Computed values

Formula & Space group & Case & Functional & Remark & Lattice thermal conductivity within one 100 nm grain (a) [W/(m K)] & Lattice thermal conductivity within one 100 nm grain (b) [W/(m K)] & Lattice thermal conductivity within one 100 nm grain (c) [W/(m K)] \\
\hline
löllingite (FeAs2) & - & temp. 300 K & r2SCAN meta-GGA & - & 22 & 20 & 26 \\
Cu2ZnGeTe2S2 & Fmm2 & at 300 K & r2SCAN meta-GGA & - & 3.5 & 3.1 & 2.0 \\
Ac4O2S3F2 & P-3m1 & temp. 600 K & r2SCAN meta-GGA & - & 2.1 & 2.1 & 0.91 \\
V8N & P42/mnm & at 600 K & r2SCAN meta-GGA & metallic, and in good metals electrons carry most of the heat; the lattice part leaves out scattering by electrons, so may be too high & 10 & 10 & 22 \\
CaGa2Te4 & Cccm & temp. 300 K & r2SCAN+rVV10 & - & 1.6 & 0.83 & 0.77 \\